DFT results

With PBE0-D3(BJ), we obtain for the gas-phase reaction RuCp(dmpd) → RuCp + dmpd (dmpd: 2,4-dimethylpentadienyl) a r_min(Ru–C), leaving ligand, reactant of 2.146 Å, a longest Ru-C contact to the leaving ligand before dissociation, in the reactant of 2.172 Å, a Wiberg-Mayer bond order to the leaving group (total) of 2.10, a Q_Bader(L), L = leaving ligand, reactant geometry of -0.38 e and an electronic dissociation energy to unrelaxed fragments of 659 kJ mol⁻¹.
With PBE0-D3(BJ), we obtain for the gas-phase reaction Ru(PhEt)(chd) → Ru(chd) + PhEt (PhEt: ethylbenzene, chd: 1,3-cyclohexadiene) a r_min(Ru–C), leaving ligand, reactant of 2.192 Å, a longest Ru-C contact to the leaving ligand before dissociation, in the reactant of 2.235 Å, a Wiberg-Mayer bond order to the leaving group (total) of 1.83, a Q_Bader(L), L = leaving ligand, reactant geometry of -0.20 e and an electronic dissociation energy to unrelaxed fragments of 341 kJ mol⁻¹.
Calculations on the gas-phase reaction Ru(PhEt)(dmbd) → Ru(PhEt) + dmbd (PhEt: ethylbenzene, dmbd: 2,3-dimethylbutadiene) with PBE0-D3(BJ) yield a r_min(Ru–C), leaving ligand, reactant of 2.128 Å, a longest Ru-C contact to the leaving ligand before dissociation, in the reactant of 2.138 Å, a Wiberg-Mayer bond order to the leaving group (total) of 1.97, a Q_Bader(L), L = leaving ligand, reactant geometry of -0.44 e and an electronic dissociation energy to unrelaxed fragments of 561 kJ mol⁻¹.
With PBE0-D3(BJ), we obtain for the gas-phase reaction RuCp(dmpd) → Ru(dmpd) + Cp (dmpd: 2,4-dimethylpentadienyl) a r_min(Ru–C), leaving ligand, reactant of 2.167 Å, a longest Ru-C contact to the leaving ligand before dissociation, in the reactant of 2.238 Å, a Wiberg-Mayer bond order to the leaving group (total) of 1.51, a Q_Bader(L), L = leaving ligand, reactant geometry of -0.29 e and an electronic dissociation energy to unrelaxed fragments of 572 kJ mol⁻¹.
With PBE0-D3(BJ), we obtain for the gas-phase reaction RuCpH(CO)2 → RuH(CO)2 + Cp a r_min(Ru–C), leaving ligand, reactant of 2.256 Å, a longest Ru-C contact to the leaving ligand before dissociation, in the reactant of 2.273 Å, a Wiberg-Mayer bond order to the leaving group (total) of 1.09, a Q_Bader(L), L = leaving ligand, reactant geometry of -0.21 e and an electronic dissociation energy to unrelaxed fragments of 514 kJ mol⁻¹.